cubic BaF₂(111)/rhombohedral Ca₂PI(0001) heterojunction
functional: r2SCAN+rVV10 with HSE06 band edges
VBM of BaF₂ relative to Ca₂PI: -3.83 eV
CBM of BaF₂ relative to Ca₂PI: 2.68 eV